DFT results

The (10-10) surface of Y3Pd2Ga3Ge in P-62m (19.1 Å film) was studied in r2SCAN, where its mean distance to the nearest neighbour equals 2.766 Å, its distance between the film's outermost nuclei equals 17.67 Å and its shortest distance between two atoms equals 2.626 Å.
Within HSE06, the (100) face of orthorhombic Al₂InAsSb₂ in Imm2 (10.8 Å film) is found to have a mean distance to the nearest neighbour of 2.550 Å, a distance between the film's outermost nuclei of 9.239 Å and a shortest distance between two atoms of 2.416 Å.
The (10-11) face of rhombohedral Ru₅Cr₈ in R-3m (3.9 Å film) was studied in r2SCAN, where its mean distance to the nearest neighbour equals 2.289 Å, its distance between the film's outermost nuclei equals 2.944 Å and its shortest distance between two atoms equals 2.211 Å.
The (110) face of cubic SnPdAuAg in F-43m (18.4 Å film) was studied in r2SCAN, where its mean distance to the nearest neighbour equals 2.806 Å, its distance between the film's outermost nuclei equals 16.97 Å and its shortest distance between two atoms equals 2.725 Å.
Within r2SCAN, the (010) face of orthorhombic Ag₃AuMg in Cmcm (10.4 Å film) is found to have a mean distance to the nearest neighbour of 2.865 Å, a distance between the film's outermost nuclei of 8.321 Å and a shortest distance between two atoms of 2.864 Å.
A film, in (101) orientation, of AuPt₄ (about 10 Å thick ({531} on the underlying cubic axes), with Pd for the outermost Pt) was studied in PBEsol, where its mean distance to the nearest neighbour equals 2.669 Å, its height between the outermost atoms equals 8.947 Å and its distance from a replaced site to the nearest atom of the rest of the film equals 2.635 Å.
Within PBEsol, a film, in (001) orientation, of Ir₂Cr (about 8 Å thick ({0001} on the underlying hexagonal axes), with Au for the outermost Ir) (remark: doubtful) is found to have a mean distance to the nearest neighbour of 2.579 Å, a height between the outermost atoms of 7.051 Å and a distance from a replaced site to the nearest atom of the rest of the film of 2.631 Å.
The (110) surface of Cs2KIrF6 in Fm-3m (12.8 Å film) was studied in HSE06, where its mean distance to the nearest neighbour equals 2.262 Å, its distance between the film's outermost nuclei equals 12.10 Å and its shortest distance between two atoms equals 1.983 Å.
Within PBEsol, a film, in (100) orientation, of Sc₅SiSe₄ (about 9 Å thick ({310} on the underlying cubic axes), with Te for the outermost Se) is found to have a mean distance to the nearest neighbour of 2.600 Å, a height between the outermost atoms of 8.550 Å and a distance from a replaced site to the nearest atom of the rest of the film of 2.797 Å.
Within r2SCAN, the (010) face of monoclinic NbHf₄C₂N₃ in Cm (6.8 Å film) is found to have a mean distance to the nearest neighbour of 2.193 Å, a distance between the film's outermost nuclei of 4.760 Å and a shortest distance between two atoms of 2.055 Å.
Within r2SCAN, the (001) face of alpha-cristobalite GeO₂ (9.0 Å film) is found to have a mean distance to the nearest neighbour of 1.717 Å, a distance between the film's outermost nuclei of 8.208 Å and a shortest distance between two atoms of 1.628 Å.
The (100) surface of TaNb2Si2 in P4/mbm (13.4 Å film) was studied in r2SCAN, where its mean distance to the nearest neighbour equals 2.530 Å, its distance between the film's outermost nuclei equals 11.93 Å and its shortest distance between two atoms equals 2.415 Å.
The (001) surface of LaNiSnSi in Cmcm (4.3 Å film) was studied in r2SCAN, where its mean distance to the nearest neighbour equals 2.550 Å, its distance between the film's outermost nuclei equals 2.560 Å and its shortest distance between two atoms equals 2.259 Å.
The (010) face of monoclinic Tl₃SeF in P2₁/m (4.2 Å film) was studied in r2SCAN, where its mean distance to the nearest neighbour equals 2.653 Å, its distance between the film's outermost nuclei equals 3.293 Å and its shortest distance between two atoms equals 2.457 Å.
The (001) face of β-OsP₄ (11.7 Å film) was studied in r2SCAN, where its mean distance to the nearest neighbour equals 2.220 Å, its distance between the film's outermost nuclei equals 10.78 Å and its shortest distance between two atoms equals 2.183 Å.
Within r²SCAN+D3(BJ), an isolated sheet of monoclinic MoNbS₄ in Cm (2 layers) is found to have a mean distance to the nearest neighbour of 2.419 Å, a height between the outermost atoms of 9.154 Å and a mean spacing of the layers of 6.036 Å.
The (010) surface of Zr3Zn4In2 in C2/m (6.6 Å film) was studied in r2SCAN, where its mean distance to the nearest neighbour equals 2.721 Å, its distance between the film's outermost nuclei equals 4.971 Å and its shortest distance between two atoms equals 2.496 Å.
Within r2SCAN, the (100) face of tetragonal Ga₂InPtLa in P4/nmm (6.6 Å film) is found to have a mean distance to the nearest neighbour of 2.706 Å, a distance between the film's outermost nuclei of 5.223 Å and a shortest distance between two atoms of 2.475 Å.
Within r2SCAN, the (100) surface of TaB in Cmcm (6.5 Å film) is found to have a mean distance to the nearest neighbour of 2.072 Å, a distance between the film's outermost nuclei of 4.822 Å and a shortest distance between two atoms of 1.786 Å.
Within r2SCAN, the (11-20) face of trigonal Hf₃ScC₂S₂ in P3m1 (8.4 Å film) is found to have a mean distance to the nearest neighbour of 2.292 Å, a distance between the film's outermost nuclei of 7.293 Å and a shortest distance between two atoms of 2.143 Å.
The (100) surface of Ga5Ge in Cmmm (11.7 Å film) was studied in r2SCAN, where its mean distance to the nearest neighbour equals 2.746 Å, its distance between the film's outermost nuclei equals 9.738 Å and its shortest distance between two atoms equals 2.723 Å.
Within r2SCAN, the (101) face of tetragonal V₂La₃N₆ in I4/mmm (3.8 Å film) is found to have a mean distance to the nearest neighbour of 2.009 Å, a distance between the film's outermost nuclei of 2.998 Å and a shortest distance between two atoms of 1.780 Å.
The (110) face of monoclinic Zn₂CdRb₂O₄ in C2/m (13.1 Å film) was studied in HSE06 (remark: doubtful: the cells may differ in a second way, such as a distortion that only some of them made, so their differences needn't come from the stated change), where its mean distance to the nearest neighbour equals 2.131 Å.
Within r2SCAN, the (010) face of orthorhombic GaZn₃Cu in Cmcm (23.0 Å film) is found to have a mean distance to the nearest neighbour of 2.514 Å, a distance between the film's outermost nuclei of 21.32 Å and a shortest distance between two atoms of 2.448 Å.